{"compound": "ScCo2In", "space_group": "P4/mmm", "system": "neutral V_In center, 32-atom supercell, referenced to the pure elements", "method": "HSE06 hybrid DFT", "remark": "doubtful: it includes the strain energy of another functional's geometry", "E_form [eV]": 3.6}
{"compound": "Cs2K2HgAs2", "space_group": "R-3m", "system": "neutral Cs vacancy, 28-atom cell, from the pure elements", "method": "PET-OMat-S+D3(BJ) (machine-learned potential)", "E_form [eV]": 1.4}
{"compound": "LaFeAl11", "space_group": "P-1", "system": "neutral Al_i center, 26-atom supercell, referenced to the pure elements", "method": "WC", "remark": "doubtful: it includes the strain energy of another functional's geometry", "E_form [eV]": 2.4}
{"compound": "Fe2Ge3", "space_group": "P-4c2", "system": "neutral V_Fe center (site 3 of 3), 40-atom supercell, Ge-rich conditions", "method": "r2SCAN+rVV10", "remark": "doubtful: it includes the strain energy of another functional's geometry", "E_form [eV]": 1.6}
{"compound": "Pd9CuIn2", "space_group": "P4/mmm", "system": "neutral Cu_Pd center (site 2 of 4), 24-atom supercell, referenced to the pure elements", "method": "r2SCAN meta-GGA", "E_form [eV]": 0.3}
{"compound": "Ti6TaAlC4", "space_group": "P-6m2", "system": "neutral V_Ti center (site 1 of 3), 48-atom supercell, referenced to the pure elements", "method": "DFT (PBEsol)", "E_form [eV]": 5.9}
{"compound": "CuInHf2O6", "space_group": "R3", "system": "neutral V_Hf center (site 1 of 2), 40-atom supercell, referenced to the pure elements", "method": "PET-OMat-S+D3(BJ) (machine-learned potential)", "E_form [eV]": 9.9}
{"compound": "Ir2Zn2B", "space_group": "P4/mbm", "system": "neutral V_Zn center, 40-atom supercell, referenced to the pure elements", "method": "r2SCAN meta-GGA", "E_form [eV]": 1.2}
{"compound": "NbNiSn", "space_group": "F-43m", "system": "neutral V_Nb center, 24-atom supercell, referenced to the pure elements", "method": "r2SCAN meta-GGA", "E_form [eV]": -1.2}
{"compound": "SrCaNI", "space_group": "P-6m2", "system": "neutral V_N center, 32-atom supercell, referenced to the pure elements", "method": "DFT (PBEsol)", "remark": "doubtful", "E_form [eV]": 3.1}
{"compound": "TiWN2", "space_group": "P3m1", "system": "neutral V_Ti center (site 2 of 2), 32-atom supercell, referenced to the pure elements", "method": "r2SCAN+SOC", "E_form [eV]": 2.8}
{"compound": "CaCr2B6", "space_group": "Immm", "system": "neutral V_Cr center, 27-atom supercell, referenced to the pure elements", "method": "HSE06 hybrid DFT", "remark": "doubtful: it includes the strain energy of another functional's geometry", "E_form [eV]": 2.2}
{"compound": "SrScCuSeTe2", "space_group": "Cmcm", "system": "neutral Cu-on-Se antisite, 36-atom cell, from the pure elements", "method": "DFT (PBEsol)", "remark": "doubtful", "E_form [eV]": 3.8}
{"compound": "V4AuSiC2", "space_group": "P-6m2", "system": "neutral Si_Au center, 32-atom supercell, referenced to the pure elements", "method": "rMS-RPBEl", "remark": "doubtful: it includes the strain energy of another functional's geometry", "E_form [eV]": -0.1}
{"compound": "Mg3ZnSn2O8", "space_group": "Imm2", "system": "neutral O vacancy (next to 1 Mg, 2 Sn and 1 Zn), 28-atom cell, from the pure elements", "method": "SevenNet-0+D3(BJ) (machine-learned potential)", "E_form [eV]": 5.2}
{"compound": "La3ScPd12", "space_group": "P4/mmm", "system": "neutral V_Pd center (site 5 of 5), 32-atom supercell, referenced to the pure elements", "method": "DFT (PBEsol)", "E_form [eV]": 1.5}
{"compound": "Zn2SSe", "space_group": "Cm", "system": "neutral S vacancy (site 2 of 3), 36-atom cell, from the pure elements", "method": "PET-OMAD-S (machine-learned potential)", "E_form [eV]": 3.6}
{"compound": "Sc6Ag5Cu", "space_group": "Immm", "system": "neutral Ag_Sc center (next to 7 Ag, 1 Cu and 6 Sc), 24-atom supercell, referenced to the pure elements", "method": "r2SCAN meta-GGA", "E_form [eV]": 0.7}
{"compound": "AgCuHgGeSe4", "space_group": "I-4", "system": "neutral V_Cu center, 32-atom supercell, referenced to the pure elements", "method": "SevenNet-0 (machine-learned potential)", "E_form [eV]": 0.3}
{"compound": "Ga5NP2As2", "space_group": "Imm2", "system": "neutral V_Ga center (next to 1 As and 3 P), 30-atom supercell, referenced to the pure elements", "method": "PET-MAD-S 1.6 (machine-learned potential)", "E_form [eV]": 3.1}
{"compound": "V6MoFe", "space_group": "Pm-3", "system": "neutral vanadium on the Fe site, 32-atom supercell, referenced to the pure elements", "method": "DFT (PBEsol)", "E_form [eV]": 0.8}
{"compound": "Ba4CaAl5Sn", "space_group": "P-6m2", "system": "neutral Ba_i center, 33-atom supercell, referenced to the pure elements", "method": "r2SCAN+SOC", "remark": "doubtful: it includes the strain energy of another functional's geometry", "E_form [eV]": 2.3}
{"compound": "CaCo3B2", "space_group": "P6/mmm", "system": "neutral V_B center, 36-atom supercell, referenced to the pure elements", "method": "r2SCAN+rVV10", "E_form [eV]": 2.3}
{"compound": "In2PBi", "space_group": "I-42d", "system": "neutral P vacancy, 32-atom cell, from the pure elements", "method": "r2SCAN meta-GGA", "remark": "doubtful", "E_form [eV]": 2.3}
{"compound": "LaAg3Zn2", "space_group": "P6/mmm", "system": "neutral La_i center, 36-atom supercell, referenced to the pure elements", "method": "r2SCAN+SOC", "remark": "doubtful: it includes the strain energy of another functional's geometry", "E_form [eV]": 1.8}
{"compound": "ScHfN", "space_group": "P3m1", "system": "neutral Hf vacancy, 27-atom cell, from the pure elements", "method": "PET-OMAD-S (machine-learned potential)", "E_form [eV]": 3.1}
{"compound": "Ir3Si7", "space_group": "Im-3m", "system": "neutral V_Ir center, 40-atom supercell, Ir-rich conditions", "method": "r2SCAN meta-GGA", "E_form [eV]": 5.2}
{"compound": "TiPd6Ni", "space_group": "P4/mmm", "system": "neutral V_Pd center (site 2 of 2), 32-atom supercell, referenced to the pure elements", "method": "DFT (PBEsol)", "remark": "doubtful", "E_form [eV]": 1.8}
{"compound": "ordered In0.4Ga0.6P0.2Sb0.8", "space_group": "Cm", "system": "neutral V_Sb center (next to 3 Ga and 1 In), 30-atom supercell, referenced to the pure elements", "method": "revTPSS", "remark": "doubtful: it includes the strain energy of another functional's geometry", "E_form [eV]": 2.0}
{"compound": "TaMo3SSe7", "space_group": "P3m1", "system": "neutral V_Mo center (site 2 of 3), 36-atom supercell, referenced to the pure elements", "method": "PET-OMAD-S (machine-learned potential)", "remark": "doubtful: it includes the strain energy of another functional's geometry", "E_form [eV]": 5.0}
{"compound": "AlB2P3", "space_group": "P3m1", "system": "neutral Al-on-P antisite (site 4 of 6), 36-atom cell, from the pure elements", "method": "SCAN+rVV10", "remark": "doubtful: it includes the strain energy of another functional's geometry", "E_form [eV]": 2.5}
{"compound": "Sr2AuGa4Ge3", "space_group": "P-4m2", "system": "neutral Xe_i center, 40-atom supercell, referenced to the pure elements", "method": "HSE06 hybrid DFT", "remark": "doubtful: it includes the strain energy of another functional's geometry", "E_form [eV]": 6.3}